Computed values

compound & space group & case & functional & result \\
\hline
Hf4C2SbAs & P-6m2 & (11-20) surface, 5.1 Å film & r²SCAN+D3(BJ)-ATM & near-Fermi-level density of states (DOS, window half-width ≈ 0.2 eV) 0.318 states/eV per atom \\
Mg5SSe4(010) surface & Immm & 8.1 Å film & HSE06 & computed Eg^dir 3.096 eV \\